Computed values

Within HSEsol, a (0001)-oriented surface of Rh2NiAl4 [R-3m, #166] (13.3 Å thin film) is found to have a density of states within about 0.2 eV of the Fermi energy of 0.261 states/eV per atom. A (100)-oriented surface of BaAu4As2 [C2/m, #12] (4.0 Å thin film) was studied in HSE, where its density of states within about 0.2 eV of the Fermi energy equals 0.301 states/eV per atom.